| formula | space group | system | theory | remark | spacing of the Al-Al neighbours stretched most by the load at 35% strain in tension [Å] |
|---|---|---|---|---|---|
| Al | Fm-3m | under a constant hydrostatic tension of 2 GPa, in tension along [100], other stresses relaxed, stress and strain counted from the hydrostatic state | r²SCAN | past the first instability in r2SCAN | 3.327 |